PET-OMat-S (machine-learned potential) predicts that B₂NP (space group Pmc2₁, #26) has a lowest optical-branch frequency at the BZ center (negative for an imaginary mode) of 247.8 cm⁻¹, an average κL at 300 K of 107.1 W/m·K and a Tr(κL)/3 at 300 K with zero isotopic mass variance of 114.5 W/m·K.
r2SCAN meta-GGA predicts that Sr₃SSe₂ (space group P-3m1, #164) (+0.5% uniaxial strain along [1-100]) (remark: without LO-TO splitting) has a top zone-centre optical mode of 234 cm⁻¹.